{"compound": "H-saturated Ge(100)-2×1 (two H per dimer, one on each Ge)", "system": "band of the antisymmetric deformation of CH3 bonded to N (the lower in wavenumber of 2 such; 3 modes per cell) at the reacting site after the step Ge-H* + Hf(NEtMe)4 → Ge-Hf(NEtMe)3* + HNEtMe, 1.3 nm² cell", "method": "rev-vdW-DF2", "remark": "not checked against measurements; the product may have lower forms", "absolute IR intensity A per cell (E-field perpendicular to the surface) [km/mol]": 4.1}
{"compound": "O vacancy near the nitrided SiO2/4H-SiC interface (polar faces)", "system": "0.9 Å into the amorphous SiO2 from interface 1, the Si face, (0001), of 4H-SiC against nitrided SiO2, at a site bonded to 2 Si", "method": "TASK", "remark": "one site in one model; the same calculation in HSE06 missed its lab check", "effective correlation energy U_eff at charge state +1 [eV]": -0.35}
{"compound": "clean Mo(110)", "system": "reaction EtSH → C2H5S* + H* (EtSH = ethanethiol), 1.12 nm² cell", "method": "rev-vdW-DF2//r2SCAN+rVV10", "remark": "not checked against measurements", "reaction energy to the adsorbed products, relative to the separated reactants [eV]": -3.34}
{"compound": "fcc Cu Σ13 (510)[001] symmetric tilt GB with Ag at the boundary", "system": "substituting for Cu, 1.02 solute atoms per nm²", "method": "r2SCAN + Landauer transport", "remark": "this method missed its lab check on pure metals' clean boundaries; may not be converged", "ΔRA relative to the clean boundary [fΩ m²]": 0.008, "resistance-area product [fΩ m²]": 0.120, "average probability of electron reflection [%]": 12.0, "Landauer–Büttiker conductance per unit area [×10¹⁵ S/m²]": 0.9940}
{"compound": "clean Ir(111)", "system": "surface Ir atom (bonded to 9 Ir, and to C of the adsorbate; 0.1 Å above the adsorbate-free surface's top heavy atom; one of 2 alike) beside reacted InMe3 (split into CH3In (on Ir) and 2 × CH3 (on Ir)), coverage 0.98 per nm²", "method": "r2SCAN on r2SCAN+rVV10 geometries", "remark": "other products may be lower", "Q_Bader of Ir (ground state) [e]": 0.08, "Bader charge of Ir with the core hole (hole charge included) [e]": -0.10}
{"compound": "monoclinic ZrO2", "space_group": "P21/c", "system": "vacancy of O, charge -1, spin 1/2, on the O site with 4 Zr at a mean 2.21 Å, about C1 symmetry, nucleus: Zr with 6 O at 2.11 to 2.22 Å, 3.31 Å from the atom with the most spin", "method": "r2SCAN on HSE06 geometries", "remark": "hardly checked against measurements for such a metal; much of the isotropic part may be the PAW potential's error; the isotropic part is numerically unsure by about 3 MHz; the orbital term is left out, and may be large; the isotropic part lacks core polarization; in a test radical the isotropic part was over 25% off the all-electron value", "isotropic hyperfine parameter a for zirconium-91 [MHz]": 23.3}
{"compound": "a-Si3N4", "system": "reaction Si-N + HF → Si-F + H-N of one molecule with one Si-N bond, at one 1.74 Å bond picked as typical, with the attacked Si bonded to 4 N, and the leaving N to 3 Si at angles of 109° and 130° to the bond, in the product", "method": "r2SCAN+rVV10", "remark": "a learned potential made the glass; the molecule splits at another bond first; the attacked bond doesn't fully break", "Si–N distance for the scissile bond (attacked to departing atom) [Å]": 1.90, "Si(attacked)–F(molecule) distance [Å]": 1.73, "distance between the F of the molecule and the transferred H [Å]": 1.89, "r(leaving N···transferred H) [Å]": 1.03}
{"compound": "beta-Ga2O3", "space_group": "C2/m", "system": "vacancy of O next to a vacancy of O, on the O site with 3 Ga neighbours at a mean 1.91 Å and the O site with 3 Ga neighbours at a mean 1.87 Å, net spin 1 μB at charge +3 and 0 μB at charge +2, in a metastable form at charge +3", "method": "HSE06 + one-dimensional multiphonon theory", "remark": "one charge is never the lowest (negative U); the pair isn't bound at some charges; from an extrapolated curve; other routes probably dominate; such values missed their lab check badly, and real capture can be far faster", "direct MPE electron capture cross section at 300 K (initial charge +3) [cm²]": 2.7e-19, "direct MPE electron capture cross section at 150 K (initial charge +3) [cm²]": 9.6e-21, "direct MPE electron capture cross section at 450 K (initial charge +3) [cm²]": 4.3e-18, "electron capture coefficient Cn at 300 K by direct multiphonon capture, initial charge state +3 [cm³/s]": 6e-12, "Eσ for electron capture near 300 K, initial charge state q = +3 [eV]": 0.16}
{"compound": "amorphous In-Ga-Zn-O (In:Ga:Zn = 4:2:3)", "system": "O atom (neighbours Zn at 1.90 Å (which has 4 O), Zn at 1.95 Å (4 O), In at 2.20 Å (5 O), In at 2.32 Å (6 O); 2.52 Å from the defect) at an O vacancy holding one H (charge -1; as H on metal; the missing O was bonded to 1 In, 1 Ga and 2 Zn; nearest metals In at 1.4 Å, In at 2.1 Å, In at 2.1 Å, Zn at 3.0 Å and Ga at 3.4 Å)", "method": "LAK ΔSCF on r2SCAN geometries", "remark": "not checked against measurements; a learned potential made the glass; metals trap two of the electrons, and in HSE06 such forms are almost never as stable as charge +1; without the cell's charged background, about 0.2 eV higher per unit of positive charge", "ΔEB(O 1s) with respect to the pristine-film O average [eV]": -0.70}
{"compound": "O vacancy near the interface of HfO2 on SiO2 on Si(001)", "system": "4.5 Å into the amorphous HfO2 from interface 2, the first interface of SiO2 with HfO2, at a site bonded to 3 Hf, Fermi level at the VBM of Si, against O2 molecules", "method": "DFT-r2SCAN", "remark": "one site in one model; not checked against measurements", "ΔEf, charge state 0 [eV]": 6.37}
{"compound": "ZnO (wurtzite), Li content 25% and In content 25% of cation sites", "system": "stress-free, one quasi-random Zn24Li12In12O48 cell, single domain", "method": "r2SCAN+rVV10", "remark": "this method missed its lab check", "piezoelectric tensor component d33 [pm/V]": 57.6, "piezoelectric tensor component d31 [pm/V]": -23.0, "piezoelectric tensor component d15 [pm/V]": -15.0, "d33,f (clamped film, along c) [pm/V]": 19.84}
{"compound": "InP (space group F-43m) doped with Cd to 1.2×10²¹ cm⁻³ (6.25% substitution of In)", "system": "periodic array of neutral dopants, at the undoped r2SCAN+rVV10 lattice, no spin-orbit coupling", "method": "DFT-r2SCAN", "remark": "not checked against measurements", "shift of the valence band maximum on doping, referenced to the host atomic cores [eV]": 0.126, "band-unfolding weight of the VBM state [%]": 97, "proportion of the VBM wavefunction residing on Cd [%]": 3.5, "CBM energy of the doped crystal relative to the pristine CBM, after alignment at the host cores [eV]": 0.114, "Bloch spectral weight of the CB edge [%]": 98, "proportion of the CBM wavefunction residing on Cd [%]": 1.7}